Calculated properties

scalar-relativistic MP2 run on pair of neutral Al and Ge atoms in vacuum, ΔE = E_pair − ΣE_atom, lowest electronic state identified (remark: not checked against measurements) finished: interaction energy at a separation of 0.5 Å = 828.8 eV, interaction energy at a separation of 0.6 Å = 485.6 eV, interaction energy at a separation of 0.7 Å = 281.3 eV, interaction energy at a separation of 0.8 Å = 165.7 eV, interaction energy at a separation of 0.9 Å = 101.9 eV, interaction energy at a separation of 1 Å = 65.53 eV
scalar-relativistic LDA run on pair of neutral N and V atoms in vacuum, ΔE = E_pair − ΣE_atom, lowest electronic state identified (remark: not checked against measurements) finished: interaction energy at a separation of 0.35 Å = 974.3 eV, interaction energy at a separation of 0.4 Å = 703.5 eV, interaction energy at a separation of 0.45 Å = 518.7 eV, interaction energy at a separation of 0.5 Å = 382.1 eV, interaction energy at a separation of 0.6 Å = 203.9 eV, interaction energy at a separation of 0.7 Å = 107.4 eV
scalar-relativistic LDA run on pair of neutral Se and W atoms in vacuum, ΔE = E_pair − ΣE_atom, lowest electronic state identified (remark: not checked against measurements; lacks spin-orbit coupling, which matters here) finished: interaction energy at a separation of 1.6 Å = 6.922 eV, interaction energy at a separation of 1.8 Å = -1.852 eV, interaction energy at a separation of 2 Å = -4.945 eV, interaction energy at a separation of 2.2 Å = -5.455 eV
scalar-relativistic CCSD(T) run on pair of neutral Ni and I atoms in vacuum, ΔE = E_pair − ΣE_atom, lowest electronic state identified (remark: not checked against measurements) finished: interaction energy at a separation of 0.3 Å = 9112.1 eV, interaction energy at a separation of 0.9 Å = 259.0 eV, interaction energy at a separation of 1 Å = 157.0 eV, interaction energy at a separation of 1.1 Å = 96.44 eV, interaction energy at a separation of 1.2 Å = 60.46 eV, interaction energy at a separation of 1.3 Å = 38.18 eV
scalar-relativistic MP2 run on pair of neutral Fe and Rb atoms in vacuum, ΔE = E_pair − ΣE_atom, lowest electronic state identified (remark: not checked against measurements) finished: interaction energy at a separation of 0.35 Å = 4370.5 eV, interaction energy at a separation of 0.4 Å = 2997.6 eV, interaction energy at a separation of 0.45 Å = 2141.1 eV, interaction energy at a separation of 0.5 Å = 1572.0 eV, interaction energy at a separation of 0.6 Å = 883.6 eV, interaction energy at a separation of 0.7 Å = 519.2 eV
scalar-relativistic ωB97M-V run on pair of neutral Pd and Hg atoms in vacuum, ΔE = E_pair − ΣE_atom, lowest electronic state identified (remark: not checked against measurements) finished: interaction energy at a separation of 1.5 Å = 36.07 eV, interaction energy at a separation of 1.6 Å = 23.27 eV, interaction energy at a separation of 1.8 Å = 9.063 eV, interaction energy at a separation of 2 Å = 2.959 eV, interaction energy at a separation of 2.2 Å = 0.498 eV, interaction energy at a separation of 2.4 Å = -0.374 eV
scalar-relativistic ωB97M-V run on pair of neutral Zn and I atoms in vacuum, ΔE = E_pair − ΣE_atom, lowest electronic state identified (remark: not checked against measurements) finished: interaction energy at a separation of 0.3 Å = 9601.4 eV, interaction energy at a separation of 0.35 Å = 6463.1 eV, interaction energy at a separation of 0.4 Å = 4554.6 eV, interaction energy at a separation of 0.45 Å = 3221.5 eV, interaction energy at a separation of 0.5 Å = 2301.8 eV, interaction energy at a separation of 0.6 Å = 1269.0 eV
scalar-relativistic ωB97M-V run on pair of neutral Ti and Lu atoms in vacuum, ΔE = E_pair − ΣE_atom, lowest electronic state identified (remark: not checked against measurements) finished: interaction energy at a separation of 1.3 Å = 33.17 eV, interaction energy at a separation of 1.4 Å = 21.15 eV, interaction energy at a separation of 1.5 Å = 13.31 eV, interaction energy at a separation of 1.6 Å = 8.229 eV, interaction energy at a separation of 1.8 Å = 3.165 eV, interaction energy at a separation of 2 Å = 1.214 eV
scalar-relativistic r²SCAN run on an isolated pair of neutral Kr and In atoms, lowest electronic state found, relative to the separate atoms (remark: not checked against measurements) finished: interaction energy at a separation of 0.7 Å = 887.8 eV, interaction energy at a separation of 0.8 Å = 544.0 eV, interaction energy at a separation of 0.9 Å = 334.6 eV, interaction energy at a separation of 1 Å = 211.4 eV, interaction energy at a separation of 1.1 Å = 138.1 eV, interaction energy at a separation of 1.2 Å = 92.84 eV
scalar-relativistic MP2 run on pair of neutral Y and Sn atoms in vacuum, ΔE = E_pair − ΣE_atom, lowest electronic state identified (remark: not checked against measurements) finished: interaction energy at a separation of 0.4 Å = 5426.6 eV, interaction energy at a separation of 0.45 Å = 3851.4 eV, interaction energy at a separation of 0.5 Å = 2831.7 eV, interaction energy at a separation of 0.6 Å = 1638.4 eV, interaction energy at a separation of 0.7 Å = 981.0 eV, interaction energy at a separation of 0.8 Å = 587.3 eV
scalar-relativistic Hartree-Fock run on pair of neutral Mg and K atoms in vacuum, ΔE = E_pair − ΣE_atom, lowest electronic state identified (remark: not checked against measurements) finished: interaction energy at a separation of 2.6 Å = 1.478 eV, interaction energy at a separation of 2.8 Å = 0.971 eV, interaction energy at a separation of 3 Å = 0.620 eV, interaction energy at a separation of 3.25 Å = 0.342 eV, interaction energy at a separation of 3.5 Å = 0.183 eV
scalar-relativistic LDA run on pair of neutral Ni and Zn atoms in vacuum, ΔE = E_pair − ΣE_atom, lowest electronic state identified (remark: not checked against measurements) finished: interaction energy at a separation of 0.25 Å = 8772.3 eV, interaction energy at a separation of 0.3 Å = 5691.6 eV, interaction energy at a separation of 0.35 Å = 3897.2 eV, interaction energy at a separation of 0.4 Å = 2622.1 eV, interaction energy at a separation of 0.45 Å = 1799.0 eV, interaction energy at a separation of 0.5 Å = 1270.0 eV
scalar-relativistic Hartree-Fock run on pair of neutral Li and Cd atoms in vacuum, ΔE = E_pair − ΣE_atom, lowest electronic state identified (remark: not checked against measurements) finished: interaction energy at a separation of 1.4 Å = 8.311 eV, interaction energy at a separation of 1.5 Å = 6.238 eV, interaction energy at a separation of 1.6 Å = 4.752 eV, interaction energy at a separation of 1.8 Å = 2.866 eV, interaction energy at a separation of 2 Å = 1.682 eV, interaction energy at a separation of 2.2 Å = 0.939 eV
scalar-relativistic r²SCAN run on pair of neutral Sr and Pd atoms in vacuum, ΔE = E_pair − ΣE_atom, lowest electronic state identified (remark: not checked against measurements) finished: interaction energy at a separation of 0.7 Å = 864.9 eV, interaction energy at a separation of 0.8 Å = 524.9 eV, interaction energy at a separation of 0.9 Å = 315.3 eV, interaction energy at a separation of 1 Å = 191.1 eV, interaction energy at a separation of 1.1 Å = 117.7 eV, interaction energy at a separation of 1.2 Å = 73.28 eV
scalar-relativistic r²SCAN run on pair of neutral C and Co atoms in vacuum, ΔE = E_pair − ΣE_atom, lowest electronic state identified (remark: not checked against measurements) finished: interaction energy at a separation of 0.1 Å = 11470.0 eV, interaction energy at a separation of 0.125 Å = 7984.9 eV, interaction energy at a separation of 0.15 Å = 5807.1 eV, interaction energy at a separation of 0.2 Å = 3312.5 eV, interaction energy at a separation of 0.25 Å = 2034.2 eV, interaction energy at a separation of 0.3 Å = 1331.1 eV
scalar-relativistic MP2 run on pair of neutral Si and Mn atoms in vacuum, ΔE = E_pair − ΣE_atom, lowest electronic state identified (remark: not checked against measurements) finished: interaction energy at a separation of 0.15 Å = 11839.5 eV, interaction energy at a separation of 0.2 Å = 6774.7 eV, interaction energy at a separation of 0.25 Å = 4327.4 eV, interaction energy at a separation of 0.3 Å = 2870.6 eV, interaction energy at a separation of 0.35 Å = 1938.2 eV, interaction energy at a separation of 0.4 Å = 1353.5 eV
scalar-relativistic r²SCAN run on pair of neutral Sc and Bi atoms in vacuum, ΔE = E_pair − ΣE_atom, lowest electronic state identified (remark: not checked against measurements) finished: interaction energy at a separation of 0.7 Å = 776.3 eV, interaction energy at a separation of 0.8 Å = 475.1 eV, interaction energy at a separation of 0.9 Å = 304.0 eV, interaction energy at a separation of 1 Å = 201.1 eV
scalar-relativistic PBE0 run on pair of neutral Na and Ru atoms in vacuum, ΔE = E_pair − ΣE_atom, lowest electronic state identified (remark: not checked against measurements) finished: interaction energy at a separation of 0.5 Å = 954.2 eV, interaction energy at a separation of 0.6 Å = 525.3 eV, interaction energy at a separation of 0.7 Å = 311.6 eV, interaction energy at a separation of 0.8 Å = 195.4 eV, interaction energy at a separation of 0.9 Å = 126.6 eV, interaction energy at a separation of 1 Å = 82.38 eV
scalar-relativistic CCSD(T) run on pair of neutral Cl and W atoms in vacuum, ΔE = E_pair − ΣE_atom, lowest electronic state identified (remark: not checked against measurements) finished: interaction energy at a separation of 0.4 Å = 3395.6 eV, interaction energy at a separation of 0.45 Å = 2389.5 eV, interaction energy at a separation of 0.5 Å = 1711.3 eV, interaction energy at a separation of 0.6 Å = 938.9 eV, interaction energy at a separation of 0.7 Å = 555.0 eV, interaction energy at a separation of 0.8 Å = 339.4 eV
scalar-relativistic PBE0 run on pair of neutral Zr and Nb atoms in vacuum, ΔE = E_pair − ΣE_atom, lowest electronic state identified (remark: not checked against measurements) finished: interaction energy at a separation of 0.3 Å = 9988.5 eV, interaction energy at a separation of 0.35 Å = 6723.1 eV, interaction energy at a separation of 0.4 Å = 4778.5 eV, interaction energy at a separation of 0.45 Å = 3391.6 eV, interaction energy at a separation of 0.5 Å = 2422.5 eV, interaction energy at a separation of 0.6 Å = 1340.5 eV
scalar-relativistic Hartree-Fock run on pair of neutral Tc and W atoms in vacuum, ΔE = E_pair − ΣE_atom, lowest electronic state identified (remark: not checked against measurements) finished: interaction energy at a separation of 0.35 Å = 10617.4 eV, interaction energy at a separation of 0.4 Å = 7268.2 eV, interaction energy at a separation of 0.45 Å = 5069.4 eV, interaction energy at a separation of 0.5 Å = 3562.9 eV, interaction energy at a separation of 0.6 Å = 1891.7 eV, interaction energy at a separation of 0.7 Å = 1080.0 eV
scalar-relativistic PBE0 run on pair of neutral P and Tl atoms in vacuum, ΔE = E_pair − ΣE_atom, lowest electronic state identified (remark: not checked against measurements; lacks spin-orbit coupling, which matters here) finished: interaction energy at a separation of 1.6 Å = 9.512 eV, interaction energy at a separation of 1.8 Å = 3.002 eV, interaction energy at a separation of 2 Å = 0.271 eV, interaction energy at a separation of 2.2 Å = -1.102 eV, interaction energy at a separation of 2.4 Å = -1.547 eV
scalar-relativistic LDA run on free pair of neutral aluminum atoms, ΔE = E_pair − ΣE_atom, lowest electronic state identified (remark: not checked against measurements) finished: interaction energy at a separation of 0.35 Å = 1110.9 eV, interaction energy at a separation of 0.4 Å = 810.7 eV, interaction energy at a separation of 0.45 Å = 618.5 eV, interaction energy at a separation of 0.5 Å = 489.1 eV, interaction energy at a separation of 0.6 Å = 287.8 eV, interaction energy at a separation of 0.7 Å = 168.9 eV
scalar-relativistic PBE0 run on pair of neutral S and I atoms in vacuum, ΔE = E_pair − ΣE_atom, lowest electronic state identified (remark: not checked against measurements) finished: interaction energy at a separation of 2 Å = -1.342 eV, interaction energy at a separation of 2.2 Å = -2.419 eV
scalar-relativistic LDA run on pair of neutral Ti and Kr atoms in vacuum, ΔE = E_pair − ΣE_atom, lowest electronic state identified (remark: not checked against measurements) finished: interaction energy at a separation of 1.2 Å = 56.36 eV, interaction energy at a separation of 1.3 Å = 37.95 eV, interaction energy at a separation of 1.4 Å = 25.69 eV, interaction energy at a separation of 1.5 Å = 17.32 eV, interaction energy at a separation of 1.6 Å = 11.54 eV, interaction energy at a separation of 1.8 Å = 4.923 eV
scalar-relativistic CCSD(T) run on pair of neutral Br and Pb atoms in vacuum, ΔE = E_pair − ΣE_atom, lowest electronic state identified (remark: not checked against measurements) finished: interaction energy at a separation of 0.5 Å = 3416.7 eV, interaction energy at a separation of 0.6 Å = 1846.4 eV, interaction energy at a separation of 0.7 Å = 1080.9 eV, interaction energy at a separation of 0.8 Å = 658.4 eV, interaction energy at a separation of 0.9 Å = 406.8 eV, interaction energy at a separation of 1 Å = 255.6 eV
scalar-relativistic LDA run on free pair of neutral thallium atoms, ΔE = E_pair − ΣE_atom, lowest electronic state identified (remark: not checked against measurements) finished: interaction energy at a separation of 0.45 Å = 8430.5 eV, interaction energy at a separation of 0.5 Å = 5893.2 eV, interaction energy at a separation of 0.6 Å = 3136.9 eV, interaction energy at a separation of 0.7 Å = 1792.2 eV, interaction energy at a separation of 0.8 Å = 1063.3 eV, interaction energy at a separation of 0.9 Å = 652.1 eV
scalar-relativistic CCSD(T) run on pair of neutral Sb and Os atoms in vacuum, ΔE = E_pair − ΣE_atom, lowest electronic state identified (remark: not checked against measurements; lacks spin-orbit coupling, which matters here) finished: interaction energy at a separation of 1.1 Å = 196.6 eV, interaction energy at a separation of 1.2 Å = 127.4 eV, interaction energy at a separation of 1.3 Å = 82.90 eV, interaction energy at a separation of 1.4 Å = 53.22 eV, interaction energy at a separation of 1.5 Å = 33.97 eV, interaction energy at a separation of 1.6 Å = 20.78 eV
scalar-relativistic CCSD(T) run on pair of neutral Ru and I atoms in vacuum, ΔE = E_pair − ΣE_atom, lowest electronic state identified (remark: not checked against measurements) finished: interaction energy at a separation of 0.8 Å = 654.7 eV, interaction energy at a separation of 0.9 Å = 414.1 eV, interaction energy at a separation of 1 Å = 268.7 eV, interaction energy at a separation of 1.1 Å = 175.9 eV, interaction energy at a separation of 1.2 Å = 114.6 eV, interaction energy at a separation of 1.3 Å = 74.39 eV
scalar-relativistic LDA run on pair of neutral Be and Rb atoms in vacuum, ΔE = E_pair − ΣE_atom, lowest electronic state identified (remark: not checked against measurements) finished: interaction energy at a separation of 0.1 Å = 10249.4 eV, interaction energy at a separation of 0.125 Å = 7090.8 eV, interaction energy at a separation of 0.15 Å = 5124.1 eV, interaction energy at a separation of 0.2 Å = 2947.7 eV, interaction energy at a separation of 0.25 Å = 1883.0 eV, interaction energy at a separation of 0.3 Å = 1298.0 eV
scalar-relativistic ωB97M-V run on pair of neutral Fe and Ge atoms in vacuum, ΔE = E_pair − ΣE_atom, lowest electronic state identified (remark: not checked against measurements) finished: interaction energy at a separation of 1.2 Å = 37.93 eV, interaction energy at a separation of 1.3 Å = 23.27 eV, interaction energy at a separation of 1.4 Å = 14.13 eV, interaction energy at a separation of 1.5 Å = 8.392 eV, interaction energy at a separation of 1.6 Å = 4.778 eV, interaction energy at a separation of 1.8 Å = 0.470 eV
scalar-relativistic MP2 run on an isolated pair of neutral Tc and Cd atoms, lowest electronic state found, relative to the separate atoms (remark: not checked against measurements) finished: interaction energy at a separation of 0.9 Å = 348.7 eV, interaction energy at a separation of 1 Å = 218.8 eV, interaction energy at a separation of 1.1 Å = 141.7 eV, interaction energy at a separation of 1.2 Å = 93.65 eV, interaction energy at a separation of 1.3 Å = 62.25 eV, interaction energy at a separation of 1.4 Å = 41.79 eV